With DFT (PBEsol), we obtain for K2OsO2Br2Cl2 [Fmmm, orthorhombic] a cell volume per atom of 24.9 Å3/atom. With DFT (r2SCAN), we obtain for Nb5Co [P2/m, monoclinic] a cell volume per atom of 16.6 Å3/atom. With PBE0, we obtain for Mg2ZnCdHf2O8 [Imm2] a frequency of the lowest Γ-point optical mode (negative values denote imaginary frequencies) of 80.29 cm-1. Calculations on Ca2H3Br [P-3m1, trigonal] with hybrid DFT (HSE06) yield a computed bandgap of 2.54 eV. With DFT (PBEsol), we obtain for ordered AlP0.25As0.75 [Pm, monoclinic] a longitudinal wave velocity of the polycrystalline aggregate of 6.153 km s⁻¹, a polycrystalline transverse sound velocity of 3.410 km s⁻¹ and a ΘD (elastic) of 402.0 K. With DFT (PBEsol), we obtain for C16 Zr2Ni [I4/mcm, tetragonal] (+1.5% axial strain in the [110] direction) (remark: without LO-TO splitting) a highest phonon wavenumber at q = 0 (without LO–TO splitting) of 227 cm-1. With r2SCAN+D3(BJ), we obtain for ScVO4 [P2/c, monoclinic] (at a pressure of 3 GPa) a mean electronic dielectric constant ε∞ of 6.077 and an orientationally averaged refractive index in the long-wavelength limit of 2.465. Calculations on ScZrRuCo [P4mm, tetragonal] ((100) in-plane biaxial strain of -2.4%) with hybrid DFT (HSE06) yield a cell volume per atom of 15.6 Å3/atom. Calculations on CoSnO2 [P6_3/mmc, hexagonal] with PET-OMat-S (machine-learned potential) yield a polycrystalline shear modulus in the Voigt-Reuss-Hill approximation of 49.93 GPa, a VRH-averaged elastic modulus E of 133.0 GPa, a C11 of 230.9 GPa, a C12 of 70.68 GPa, a C13 of 71.40 GPa and a C33 of 309.8 GPa. With r2SCAN+SOC, we obtain for Pb2CaSbBr2Cl [P4/mmm, tetragonal] a cell volume per atom of 34.1 Å3/atom. With PBEsol+SOC, we obtain for Ti2AuAg3 [P4mm, tetragonal] a magnetic moment per atom of 0.14 μ_B/atom. Calculations on Hg3ZnS3Te [Pm, monoclinic] (constrained to the Cd3ZnS3Te lattice) with DFT (PBEsol) yield a frequency of the lowest Γ-point optical mode (negative values denote imaginary frequencies) of 22.85 cm-1. With DFT (r2SCAN), we obtain for InAl3SbAs3 [P3m1] (+3% biaxial strain in the (10-10) plane, other dimensions held) a frequency of the lowest Γ-point optical mode (negative values denote imaginary frequencies) of 43.60 cm-1. With GLLB-SC, we obtain for TlSbF6 [R-3m, rhombohedral] ([1-100], [11-20] shear strain component = +1.5%) a computed bandgap of 6.91 eV. With DFT (r2SCAN), we obtain for RbYSeTe [R3m] a cell volume per atom of 34.0 Å3/atom. Calculations on NiAu4Ag [P4/mmm, tetragonal] ([100], [001] shear strain component = +4.5%) with EAM (force field) yield a strain energy per atom of 5.128 meV/atom and a shear stress σs of 2.284 GPa. Calculations on ordered Hg0.5Zn0.5Te [P-4m2, tetragonal] with evGW@r2SCAN yield a computed minimum vertical band gap of 0.954 eV. With hybrid DFT (HSE06), we obtain for TaVNbRu [P4mm] a frequency of the lowest Γ-point optical mode (negative values denote imaginary frequencies) of 134.7 cm-1. Calculations on HfZrCTe [P-6m2] with DFT (PBEsol) yield a bulk elastic modulus of 152 GPa. Calculations on MgNbPt2 [P4/mmm, tetragonal] with DFT-LDA yield a DOS within ~0.2 eV of EF of 0.376 states/eV per atom and a Fermi-surface average of vF of 6.129 10⁵ m/s. Calculations on Rb2La2SSe3 [P3m1, trigonal] (constrained to the Cs2La2SSe3 lattice) with DFT (r2SCAN) yield a frequency of the lowest Γ-point optical mode (negative values denote imaginary frequencies) of 25.69 cm-1, a mean electronic dielectric constant ε∞ of 4.487, an orientationally averaged refractive index in the long-wavelength limit of 2.118 and an optical anisotropy Δn (ne − no) of -0.245. With hybrid DFT (HSE06), we obtain for Ca3ZnO [Pm-3m, cubic] a cell volume per atom of 22.7 Å3/atom. Calculations on Na2La2Se3S [Cm, monoclinic] with DFT (r2SCAN) yield an enthalpy of formation of -2.05 eV per atom. With DFT (r2SCAN), we obtain for TaV3CN3 [P4mm] (on the lattice of TaNb3CN3) (remark: doubtful) an average nearest-neighbor distance ⟨dNN⟩ of 2.113 Å and a ⟨d⟩ from the V site to its 6 NNs of 2.231 Å. Calculations on PdCuBiO [P4/nmm, tetragonal] with MACE-MPA-0 (machine-learned potential) yield a C44 of 8.43 GPa, a νH of 0.359, a longitudinal wave velocity of the polycrystalline aggregate of 3.157 km s⁻¹, a polycrystalline transverse sound velocity of 1.481 km s⁻¹ and a ΘD (elastic) of 183.9 K. Calculations on Y2Ni4Si2AsP [Amm2, orthorhombic] with r2SCAN+rVV10 (remark: doubtful: it includes the strain energy of another functional's geometry) yield an enthalpy of formation of -0.98 eV per atom. With DFT (PBEsol), we obtain for HfNbN2 [P-6m2, hexagonal] (1/1 superlattice) an enthalpy of formation of -1.55 eV per atom. With r2SCAN+D3(BJ), we obtain for PdNb2S4Se2 [C2/m] an enthalpy of formation of -0.97 eV per atom. With DFT (r2SCAN), we obtain for TaCu2 [Fmmm, orthorhombic] an enthalpy of formation of 0.11 eV per atom. With DFT-LDA, we obtain for TiSnS4 [P3m1, trigonal] a conduction-band effective mass of 0.83 m0. With rMS-RPBEl, we obtain for In3Al3NP5 [P3m1, trigonal] (+1.5% axial strain in the [1-100] direction) a cell volume per atom of 21.9 Å3/atom. Calculations on Ta5Rh [P4/mmm] (-1% biaxial strain in the (001) plane) with DFT-LDA yield a DOS within ~0.2 eV of EF of 0.819 states/eV per atom.